{"compound": "trigonal ScInGaN3", "space_group": "No. 156", "system": "under biaxial strain of +0.75% in the (0001) plane", "method": "DFT-PBEsol", "computed lowest direct bandgap [eV]": 1.746}